First-principles data

1. cubic NaSrDyWO6 in F-43m, no. 216: r2SCAN+rVV10 (remark: 4f moments left out) net magnetization 0.00 Bohr magnetons per atom
2. Ca5TaN5 in Pbcm: r2SCAN meta-GGA net magnetization 0.00 Bohr magnetons per atom
3. yavapaiite-type BaSn(PO4)2: r2SCAN meta-GGA net magnetization 0.00 Bohr magnetons per atom
4. hexagonal Ti2CSb in P6_3/mmc, no. 194: r2SCAN meta-GGA net magnetization 0.00 Bohr magnetons per atom
5. tetragonal Cu2MgSiTe4 in I-42m, no. 121: HSEsol net magnetization 0.00 Bohr magnetons per atom
6. rhombohedral ZnSbAs in R3m, no. 160: r2SCAN+rVV10 net magnetization 0.00 Bohr magnetons per atom
7. RuIrO4 in Cmmm: r2SCAN meta-GGA net magnetization 0.00 Bohr magnetons per atom
8. tetragonal Ba3Lu2O6 in P4_2/ncm, no. 138: r2SCAN meta-GGA net magnetization 0.00 Bohr magnetons per atom
9. CuAu-ordered In0.5Al0.5As in P-4m2, no. 115: HSE06 hybrid DFT net magnetization 0.00 Bohr magnetons per atom
10. rhombohedral Ge5Te6 in R-3m, no. 166: GGA-PBEsol net magnetization 0.00 Bohr magnetons per atom
11. orthorhombic Ho3As2S in Immm, no. 71: r2SCAN meta-GGA (remark: 4f moments left out) net magnetization 0.00 Bohr magnetons per atom
12. triclinic Cs2Fe2ZrMo6O24 in P-1, no. 2: r2SCAN+U net magnetization 0.00 Bohr magnetons per atom
13. monoclinic Hf5N2 in C2/c, no. 15: r2SCAN meta-GGA net magnetization 0.00 Bohr magnetons per atom
14. trigonal BaCdGa4O8 in P-31m, no. 162: HSEsol net magnetization 0.00 Bohr magnetons per atom
15. monoclinic CaCr3(P2O7)2 in P2_1/c, no. 14: r2SCAN+U net magnetization 0.00 Bohr magnetons per atom
16. tetragonal CoIn4 in P4/mmm, no. 123: r2SCAN+rVV10 net magnetization 0.00 Bohr magnetons per atom
17. MgCdZn2O4 in I-42m: r2SCAN meta-GGA net magnetization 0.00 Bohr magnetons per atom
18. tetragonal CuZn2AlS4 in I-42m, no. 121: HSE06 hybrid DFT net magnetization 0.00 Bohr magnetons per atom
19. CaMg4Zn in Pmma: r2SCAN meta-GGA net magnetization 0.00 Bohr magnetons per atom
20. cubic Cu4ZrTe4 in P-43m, no. 215: r2SCAN meta-GGA net magnetization 0.00 Bohr magnetons per atom
21. monoclinic Ag5InSn in P2_1/m, no. 11: r2SCAN meta-GGA net magnetization 0.00 Bohr magnetons per atom
22. orthorhombic ZnBe2S3 in Fdd2, no. 43: r2SCAN+rVV10 net magnetization 0.00 Bohr magnetons per atom
23. Y2Rh3In5 in Cmc21: r2SCAN+rVV10 net magnetization 0.00 Bohr magnetons per atom
24. Zr4ON3 in Cmmm: optB86b-vdW net magnetization 0.00 Bohr magnetons per atom